(101) surface of α-cristobalite SiO2 with 4.9 single Si-OH groups per nm², reaction O-H* + Ru(EtCp)2 → O-Ru(EtCp)* + EtCpH (Ru(EtCp)2 = bis(ethylcyclopentadienyl)ruthenium) at a full inhibitor layer of (dimethylamino)trimethylsilane (bound by SiMe3(NMe2) + H* → SiC3H9* + C2H7N; 2.5 per nm²), 1.63 nm² supercell by ωB97M-V//r2SCAN+rVV10 (remark: not checked against measurements) → reaction energy (from the separated reactants to the adsorbed products) 2.40 eV, reaction energy (from the separated reactants to the separated products) 2.46 eV
reaction SiClF3(a) → SiClF2(a) + F(a) on δ-Ni2Si(100), Ni termination, b < a < c axis convention by rev-vdW-DF2 (remark: not checked against measurements) → reaction energy (each species adsorbed separately) -0.42 eV
Si2H6* → 2 SiH3* on Si-terminated NiSi2(111) by RPBE//rev-vdW-DF2 (remark: not checked against measurements) → reaction energy (each species adsorbed separately) -0.90 eV
amorphous HfO2 with 6.7 OH per nm², reaction [C6H6N]* + MoO2Cl2 → Cl* + [C6H6N]MoO2Cl at a full inhibitor layer of aniline (bound by aniline + OH* → C6H6N* + H2O; 4.2 per nm²), 1.19 nm² cell by r2SCAN+rVV10 (remark: not checked against measurements; in the adsorbed product the ligand only bridges to the surface; one patch of a glass that a learned potential made) → reaction energy (from the separated reactants to the adsorbed products) 0.00 eV
dissociation of adsorbed CH4 into adsorbed CH3 and H on the Co/Si-terminated CoSi2(110) surface by optB88-vdW//rev-vdW-DF2 (remark: not checked against measurements) → reaction energy (each species adsorbed separately) 0.09 eV
surface step cyclo[C(CH2CH3)(SiH)CHCHCHCH]* → cyclo[C(CH2CH3)(Si)CHCHCHCH]* + H* on the Ru/Si-terminated CsCl-type RuSi(110) surface by rev-vdW-DF2 (remark: not checked against measurements) → reaction energy (each species adsorbed separately) 0.29 eV
scission of CH3NCH2* into CH3NCH* and H* on Si-terminated MnP-type RhSi(011) (cell axes ordered b < a < c) by rev-vdW-DF2 (remark: not checked against measurements) → reaction energy (each species adsorbed separately) -0.04 eV
splitting of adsorbed SiHBr3 into adsorbed SiBr3 and one hydrogen adatom on the silicon-terminated (210) face of TiSi (axis lengths b < c < a) by RPBE//rev-vdW-DF2 (remark: not checked against measurements) → reaction energy (each species adsorbed separately) -0.38 eV
a-MoO3 surface (4.1 OH nm⁻²) representing the native oxide of molybdenum, reaction O-H* + MoO2Cl2 → O-MoO2Cl* + HCl, 1.46 nm² supercell by optB88-vdW//r2SCAN+rVV10 (remark: not checked against measurements; one patch of a glass that a learned potential made) → reaction energy (from the separated reactants to the separated products) -0.05 eV
HCOO* → CO2* + H* on Ir(111) by optB88-vdW//rev-vdW-DF2 (remark: not checked against measurements) → reaction energy (each species adsorbed separately) 0.19 eV
Al–ligand bond scission in Al(N(CH3)2)3* giving Al(N(CH3)2)2* + N(CH3)2* on the Al/Ni termination of NiAl(110) by rev-vdW-DF2 (remark: this method puts whole depositions too far uphill) → reaction energy (each species adsorbed separately) 0.36 eV
dissociation of adsorbed SiFI into adsorbed SiI and F on the Ni/Si-terminated NiSi(111) surface by RPBE//rev-vdW-DF2 (remark: not checked against measurements; the surface itself rearranges; an adsorbate has partly split) → reaction energy (each species adsorbed separately) -0.89 eV
bare (0001) face of ruthenium, reaction Ru(acac)2(CO)2 → Ru(acac)(CO)2* + acac* (Ru(acac)2(CO)2 = bis(acetylacetonato)dicarbonylruthenium), 1.57 nm² supercell by r2SCAN+rVV10 (remark: not checked against measurements) → reaction energy (from the separated reactants to the adsorbed products, with the surface annealed) -4.32 eV
breakdown of W(CH3)Cl4 already adsorbed on tungsten (110) into WCl4* and CH3* by RPBE//rev-vdW-DF2 (remark: this method puts whole depositions too far uphill) → reaction energy (each species adsorbed separately) -0.45 eV
fragmentation of adsorbed SiHN(CH3)2 into N(CH3)2 and SiH adspecies on Si-terminated TiSi2(111), Strukturbericht C54 by r2SCAN+rVV10//rev-vdW-DF2 (remark: not checked against measurements) → reaction energy (each species adsorbed separately) 0.06 eV
H-covered Si(001)-2×1 with rebonded SB steps, reaction H* + H* → H2(g) (recombinative desorption) at the two atoms of the upper terrace's last dimer (Ge-H and Ge-H), 4.73 nm² cell by HSE06-D3(BJ)//r2SCAN+rVV10 with a CCSD(T) cluster correction (remark: not checked against measurements) → reaction energy (to the separated products) 1.46 eV, reaction energy (to the adsorbed products, before desorption) 1.42 eV, desorption energy of the gaseous product 0.04 eV
Si(111), with one H on each top Si atom, etch step (*Si)3Si• + BCl3(g) → (*Si)3SiCl + BCl2(g) (the dangling bond taking Cl from BCl3), 1.15 nm² cell by RPBE//r2SCAN+rVV10 (remark: not checked against measurements) → reaction energy (from the separated reactants to the separated products) 0.93 eV, reaction energy (from the separated reactants to the adsorbed products, before desorption) 1.05 eV, desorption energy of the gaseous product -0.11 eV
splitting of surface-bound Ta(NH3)F5 into surface-bound TaF5 and NH3 on the nitrogen-terminated (10-11) face of the epsilon phase of TaN by rev-vdW-DF2 (remark: this method puts whole depositions too far uphill) → reaction energy (each species adsorbed separately) -0.51 eV
N2* → 2 N* on Co/Si-terminated CoSi(100) by optB88-vdW//rev-vdW-DF2 (remark: not checked against measurements) → reaction energy (each species adsorbed separately) 0.81 eV
the reaction CoCl2* → CoCl* + Cl* on Al/Co-terminated CoAl(110) by rev-vdW-DF2 (remark: this method puts whole depositions too far uphill; the program warned about an electronic state) → reaction energy (each species adsorbed separately) -0.54 eV
amorphous Ta2O5 with 4.7 OH per nm², reaction [C6H5N]H* + Ru(EtCp)2 → [C6H5N]Ru(EtCp)* + EtCpH (Ru(EtCp)2 = bis(ethylcyclopentadienyl)ruthenium) at a full inhibitor layer of aniline (bound by aniline + OH* → C6H6N* + H2O; 3.9 per nm²), 1.27 nm² cell by r2SCAN+rVV10 (remark: not checked against measurements; one patch of a glass that a learned potential made; the separated products may be too high; the slab has a lower form) → reaction energy (from the separated reactants to the separated products) 2.21 eV
the reaction MoCl5* → MoCl4* + Cl* on Mo/N-terminated β-Mo2N(001) by optB88-vdW//rev-vdW-DF2 (remark: this method puts whole depositions too far uphill) → reaction energy (each species adsorbed separately) -1.06 eV
reaction Sc(N(CH3)2)2* + H* → Sc(N(CH3)2)* + HN(CH3)2* on Al/Sc-terminated Al3Sc(111) by rev-vdW-DF2 (remark: this method puts whole depositions too far uphill) → reaction energy (each species adsorbed separately) 0.70 eV
clean Ge(001)-(2×1), reaction PH3(g) → PH2* + H* (dissociative adsorption; PH2 goes to the Ge atom and H to the P atom) at the two atoms of one dimer (bare Ge and bare P), 2.56 nm² surface cell by RPBE//r2SCAN+rVV10 (remark: not checked against measurements) → reaction energy (from the separated reactants to the product) -0.79 eV
HCN_ads → CN_ads + H_ads on silicon-terminated tetragonal WSi2(112) by RPBE//rev-vdW-DF2 (remark: not checked against measurements; the surface itself rearranges) → reaction energy (each species adsorbed separately) -0.43 eV
dissociation of adsorbed CH2CHCHC into adsorbed CHCHCHC and H on the Al/Rh-terminated RhAl(110) surface by RPBE//rev-vdW-DF2 (remark: not checked against measurements) → reaction energy (each species adsorbed separately) 0.06 eV
the reaction CH2C(O)CHC(CH)O* + O* → CH2C(O)CHC(C)O* + OH* on Rh(211) by rev-vdW-DF2 (remark: not checked against measurements) → reaction energy (each species adsorbed separately) -0.36 eV
B–C bond cleavage (BC* → B* + C*) on the (110) face of Mo by r2SCAN+rVV10//rev-vdW-DF2 (remark: not checked against measurements) → reaction energy (each species adsorbed separately) 0.38 eV
SiI3N(CH3)2(ads) → N(CH3)2(ads) + SiI3(ads) on NbSi2(10-12) with Si termination by rev-vdW-DF2 (remark: not checked against measurements) → reaction energy (each species adsorbed separately) -1.30 eV
elementary step SiClI* → SiI* + Cl* on the Si-terminated (011) surface of IrSi (axes b < a < c) by RPBE//rev-vdW-DF2 (remark: not checked against measurements; an adsorbate has partly split) → reaction energy (each species adsorbed separately) 0.05 eV
amorphous Si3N4 with 4.3 NH2 and 4.3 NH per nm², reaction [C4H7O2]* + MoCl5 → Cl* + [C4H7O2]MoCl4 at a full inhibitor layer of butanoic acid (bound by nPrCOOH + NH2* → C4H7O2* + NH3; 4.3 per nm²), less one molecule per cell,, 1.16 nm² cell by HSE06-D3(BJ)//r2SCAN+rVV10 (remark: not checked against measurements; its edge-sharing tetrahedra may be unusually reactive; one patch of a glass that a learned potential made; the slab has a lower form) → reaction energy (from the separated reactants to the adsorbed products) -0.75 eV
Nb(110) with 0.8×10¹⁴ cm⁻² Cl adsorbed on the terrace, etch step *NbOCl2 + *Cl → NbOCl3(g) (the Nb is an adatom, and takes Cl from the terrace), 1.23 nm² surface cell by rev-vdW-DF2//r2SCAN+rVV10 (remark: not checked against measurements) → reaction energy (to the separated products) 5.04 eV, reaction energy (to the adsorbed products, before desorption) 0.31 eV, desorption energy of the gaseous product 4.73 eV, reaction energy (to the adsorbed product in its lowest form found) 0.02 eV, desorption energy of the gaseous product (from its lowest adsorbed form found) 5.02 eV